Within r2SCAN, BaPt₂Zn₃ (Cmcm) is found to have a principal EFG component Vzz at the Pt site of -26.0 ×10²¹ V/m² and an EFG asymmetry (Pt) of 0.29.